Simulation summary

dehydrated amorphous SiO2 with 1.4 free OH groups per nm² and strained, exposed Si atoms, reaction [C4H9S]* + Hf(NMe2)4 → NMe2* + [C4H9S]Hf(NMe2)3 (Hf(NMe2)4 = tetrakis(dimethylamido)hafnium) at a full inhibitor layer of butanethiol (bound by BuSH → C4H9S* + H*; 0.7 per nm²), 1.45 nm² slab cell, gas phase at 10 Pa | transition-state theory on optB88-vdW//r2SCAN+rVV10 (remark: not checked against measurements; an unconfirmed saddle; one patch of a glass that a learned potential made; the slab has a lower form; with estimated vibrations) | log10(k/s⁻¹) from the adsorbed state at 250 °C: -2.4
a-MoO3 surface (4.1 OH nm⁻²) representing the native oxide of molybdenum, reaction [C6H6N]* + HfCl4 → Cl* + [C6H6N]HfCl3 at a full inhibitor layer of aniline (bound by aniline + OH* → C6H6N* + H2O; 2.7 per nm²), 1.46 nm² slab cell, gas phase at 10 Pa | transition-state theory on optB88-vdW//r2SCAN+rVV10 (remark: not checked against measurements; from a constrained structure, not a true saddle; one patch of a glass that a learned potential made; the products lie above the transition state; with estimated vibrations) | log10(k/s⁻¹) from the adsorbed state at 250 °C: -2.1
a-HfO2 with an OH site density of 6.7 sites/nm², reaction O-H* + Hf(NMe2)4 → O-Hf(NMe2)3* + HNMe2 (Hf(NMe2)4 = tetrakis(dimethylamido)hafnium) at a full inhibitor layer of butylphosphonic acid (bound by BuPO3H2 + OH* → PC4H10O3* + H2O; 3.3 per nm²), 1.19 nm² slab cell, gas phase at 10 Pa | transition-state theory on rev-vdW-DF2//r2SCAN+rVV10 (remark: not checked against measurements; from a constrained structure, not a true saddle; one patch of a glass that a learned potential made; with estimated vibrations) | log10(k/s⁻¹) from the adsorbed state at 250 °C: -15.4
amorphous Al2O3 with 7.2 OH per nm², reaction PH2(tBu) → PH(tBu)* + H* (PH2(tBu) = (tert-butyl)phosphine), 1.11 nm² cell, gas at 10 Pa | transition-state theory on rev-vdW-DF2//r2SCAN+rVV10 (remark: this method missed its lab check on sticking probabilities; one patch of a glass that a learned potential made; the slab has a lower form; with estimated vibrations) | log10(k/s⁻¹) from the adsorbed state at 250 °C: -9.3
NH2/NH-terminated amorphous Si3N4 (4.3 NH2/nm², 4.3 NH/nm²), reaction [C2H3O2]* + Ru(EtCp)2 → EtCp* + [C2H3O2]Ru(EtCp) (Ru(EtCp)2 = bis(ethylcyclopentadienyl)ruthenium) at a full inhibitor layer of acetic acid (bound by AcOH + NH2* → C2H3O2* + NH3; 4.3 per nm²), 1.16 nm² slab cell, gas phase at 10 Pa | transition-state theory on optB88-vdW//r2SCAN+rVV10 (remark: not checked against measurements; from a constrained structure, not a true saddle; its edge-sharing tetrahedra may be unusually reactive; one patch of a glass that a learned potential made; the slab has a lower form; with estimated vibrations) | log10(k/s⁻¹) from the adsorbed state at 250 °C: -43.3
a-Ta2O5 with an OH site density of 4.7 sites/nm², reaction O-H* + MoOF4 → O-MoF4(OH)*, 1.27 nm² slab cell, gas phase at 10 Pa | transition-state theory on HSE06-D3(BJ)//r2SCAN+rVV10 (remark: r2SCAN+rVV10 missed its lab check on sticking probabilities; a lower path may exist; a proton moves first, over the path's highest saddle; includes a surface proton's move; one patch of a glass that a learned potential made; other bonds change too; the slab has a lower form) | log10(k/s⁻¹) from the adsorbed state at 250 °C: 9.3
Si(100)-(2×1), with one H on each dimer atom, reaction Hacac → C5H8O2* (in which the surface's Si-Si bond parts; Hacac = acetylacetone (enol)), 1.18 nm² cell, gas at 10 Pa | transition-state theory on HSE06-D3(BJ)//r2SCAN+rVV10 (remark: r2SCAN+rVV10 missed its lab check on sticking probabilities; with estimated vibrations) | log10(k/s⁻¹) from the adsorbed state at 250 °C: -2.3
bare Ru(0001), reaction Hf(MeCp)2Me(OMe) → Hf(MeCp)2(OMe)* + Me* (Hf(MeCp)2Me(OMe) = methoxo(methyl)bis(methylcyclopentadienyl)hafnium) at a full inhibitor layer of trimethoxy(propyl)silane (bound by Si(nPr)(OMe)3 → SiC6H15O3* + ½ H2; 1.9 per nm²), 1.57 nm² cell, gas at 10 Pa | transition-state theory on optB88-vdW//r2SCAN+rVV10 (remark: not checked against measurements; an unconfirmed saddle; with estimated vibrations) | log10(k/s⁻¹) from the adsorbed state at 250 °C: -10.3
amorphous TiO2 with 4.1 OH per nm², reaction O-[C6H11]* + MoCl5 → O-MoCl4* + [C6H11]Cl at a full inhibitor layer of 3-hexyne (bound by hexyne + H* → C6H11*; 2.7 per nm²), 1.46 nm² cell, gas at 10 Pa | transition-state theory on optB88-vdW//r2SCAN+rVV10 (remark: not checked against measurements; an unconfirmed saddle; one patch of a glass that a learned potential made; with estimated vibrations) | log10(k/s⁻¹) from the adsorbed state at 400 °C: 3.5
hydroxylated ZrO2(-111) in the monoclinic phase, with 4.5 bridging OH/nm², reaction O-H* + MoCp2H2 → O-MoH(C5H5)2* + H2 (MoCp2H2 = bis(cyclopentadienyl)dihydridomolybdenum), 1.33 nm² slab cell, gas phase at 10 Pa | transition-state theory on ωB97M-V//r2SCAN+rVV10 (remark: r2SCAN+rVV10 missed its lab check on sticking probabilities; includes a rearrangement of the surface; with estimated vibrations) | log10(k/s⁻¹) from the adsorbed state at 250 °C: -8.6
disordered RuO2 adlayer on Ru(0001) with surface OH coverage of 3.8 per nm² (model of native RuOx on Ru), reaction MoCl5 → MoCl4* + Cl* at a full inhibitor layer of acetic acid (bound by AcOH + OH* → C2H3O2* + H2O; 3.8 per nm²), less one molecule per cell,, 1.57 nm² slab cell, gas phase at 10 Pa | transition-state theory on optB88-vdW//r2SCAN+rVV10 (remark: not checked against measurements; its electronic state is in doubt; one patch of a glass that a learned potential made; the reference layer relaxed to a lower form; with estimated vibrations) | log10(k/s⁻¹) from the adsorbed state at 400 °C: 10.5
clean Co(0001), reaction HfCl4 → HfCl3* + Cl* at a full inhibitor layer of acetic acid (bound by AcOH → C2H3O2* + ½ H2; 6.8 per nm²), 1.47 nm² slab cell, gas phase at 10 Pa | transition-state theory on optB88-vdW//r2SCAN+rVV10 (remark: not checked against measurements; from a constrained structure, not a true saddle; the inhibitors move aside, over an unknown barrier; the top may be a constrained point on the way into the layer; with estimated vibrations) | log10(k/s⁻¹) from the adsorbed state at 250 °C: 11.8
TiN(111) + 1 ML O (next-layer N sites) + 1/3 ML H (on O), reaction O-H* + RuO4 → O* and (RuO4·H)*, 0.93 nm² slab cell, gas phase at 10 Pa | transition-state theory on rev-vdW-DF2//r2SCAN+rVV10 (remark: this method missed its lab check on sticking probabilities; includes a rearrangement of the surface) | log10(k/s⁻¹) from the adsorbed state at 250 °C: 12.6
bare W(110), reaction HfCp(NMe2)3 → Hf(C5H5)(NMe2)2* + NMe2* (HfCp(NMe2)3 = (cyclopentadienyl)tris(dimethylamido)hafnium) at a full inhibitor layer of butanoic acid (bound by nPrCOOH → C4H7O* + O* + ½ H2; 4.0 per nm²), 1.48 nm² cell, gas at 10 Pa | transition-state theory on optB88-vdW//r2SCAN+rVV10 (remark: not checked against measurements; from a constrained structure, not a true saddle; with estimated vibrations) | log10(k/s⁻¹) from the adsorbed state at 250 °C: -23.9
wurtzite CoO(0001) with 5.7 bridging OH per nm² (a model of native cobalt oxide), reaction [C4H9S]* + HfCl4 → Cl* + [C4H9S]HfCl3 at a full inhibitor layer of butanethiol (bound by BuSH + OH* → C4H9S* + H2O; 5.7 per nm²), less one molecule per cell,, 1.40 nm² slab cell, gas phase at 10 Pa | transition-state theory on optB88-vdW//r2SCAN+rVV10 (remark: not checked against measurements; from a constrained structure, not a true saddle; the constraint may raise the top; the products lie above the transition state; this method nearly closes the oxide's gap; with estimated vibrations) | log10(k/s⁻¹) from the adsorbed state at 250 °C: -0.5
amorphous WO3 with 4.1 OH/nm² (model of the native oxide on W), reaction HfCpCl3 → Hf(C5H5)Cl2* + Cl* (HfCpCl3 = trichloro(cyclopentadienyl)hafnium), 1.46 nm² slab cell, gas phase at 10 Pa | transition-state theory on ωB97M-V//r2SCAN+rVV10 (remark: r2SCAN+rVV10 missed its lab check on sticking probabilities; one patch of a glass that a learned potential made; with estimated vibrations) | log10(k/s⁻¹) from the adsorbed state at 250 °C: -1.2
Cu2O(100) with 5.6 bridging OH per nm² (a model of copper's native oxide), reaction Mo(NtBu)2(NMe2)2 → Mo(NtBu)2(NMe2)* + NMe2* (with further changes of bonds; Mo(NtBu)2(NMe2)2 = bis(tert-butylimido)bis(dimethylamido)molybdenum), 1.43 nm² cell, gas at 10 Pa | transition-state theory on HSE06-D3(BJ)//r2SCAN+rVV10 (remark: r2SCAN+rVV10 missed its lab check on sticking probabilities; a lower path may exist; with estimated vibrations) | log10(k/s⁻¹) from the adsorbed state at 250 °C: 1.4
clean Cu(111), reaction Hf(NMe2)4 → Hf(NMe2)3* + NMe2* (Hf(NMe2)4 = tetrakis(dimethylamido)hafnium) at a full inhibitor layer of ethanol (bound by EtOH → C2H5O* + ½ H2; 4.7 per nm²), 1.48 nm² slab cell, gas phase at 10 Pa | transition-state theory on rev-vdW-DF2//r2SCAN+rVV10 (remark: not checked against measurements; from a constrained structure, not a true saddle; includes a rearrangement of the surface; the inhibitors move aside, over an unknown barrier; with estimated vibrations) | log10(k/s⁻¹) from the adsorbed state at 250 °C: -3.7
clean Mo(110), reaction [C6H5N]H* + MoCp2H2 → [C6H5N]MoH(C5H5)2* + H2 (MoCp2H2 = bis(cyclopentadienyl)dihydridomolybdenum) at a full inhibitor layer of aniline (bound by aniline → C6H6N* + ½ H2; 2.6 per nm²), 1.54 nm² slab cell, gas phase at 10 Pa | transition-state theory on optB88-vdW//r2SCAN+rVV10 (remark: not checked against measurements; from a constrained structure, not a true saddle; with estimated vibrations) | log10(k/s⁻¹) from the adsorbed state at 250 °C: -17.7